Simulation summary

Within HSE, Pd2PtCu2 (Pm) is found to have an E_form of -0.09 eV atom⁻¹.

gamma-CuMoO₄ was studied in r²SCAN, where its E_form equals -1.63 eV atom⁻¹.

Within HSE, Cs₂AlHF₄ (P4/mmm) is found to have a GH of 14.14 GPa, a Hill-averaged Young's modulus of 35.47 GPa, an elastic stiffness c11 of 46.85 GPa, an elastic stiffness c12 of 5.47 GPa, an elastic stiffness c13 of 15.87 GPa and an elastic stiffness c33 of 50.61 GPa.

Within HSE, Sn substituting for Al in Nb2AlC MAX phase (P63/mmc) (1 in 8) is found to have a D(E) averaged from about 0.4 eV below to about 0.4 eV above EF of 0.295 states/eV per atom.

Within GGA-PBEsol, a Hf_{W} center (site 2 of 7) in Ta₄NbW₁₁ (P4̄m2) (dopant: Hf, 9.09%) is found to have a D(E) averaged from about 0.4 eV below to about 0.4 eV above EF of 0.622 states/eV per atom.

The (0001) surface of Rh (R-3m) (19.6 Å film) was studied in rVV10, where its work function Φ equals 5.37 eV. Measurements on Rh (fcc, Fm-3m) find a work function of 4.75 eV (polycrystal).

Within r²SCAN, Cr₃W (C2/m) is found to have a volume per atom of 12.5 Å^3/atom.

A Fe_{Cu} center in L12 PtCu₃ (1 of 24 replaced) was studied in r²SCAN, where its lattice parameter along the a axis equals 3.687 angstrom, its mean dopant-site bond length (CN = 12) equals 2.612 angstrom and its per-atom volume change ΔV/V0 equals 0.316 %.